First-principles data

With HSE06 on r²SCAN geometries, we obtain for an O atom (bonded to 1 In and 3 Zn at 1.92 to 2.07 Å) in low-density a-InGaZnO$_{4}$ model with ρ = 5.24 g·cm⁻³ (quenched sample no. 3, free of defects) (remark: such values missed their lab check; a learned potential made the glass) a ¹⁷O quadrupole coupling constant (C_Q) of 1.61 MHz.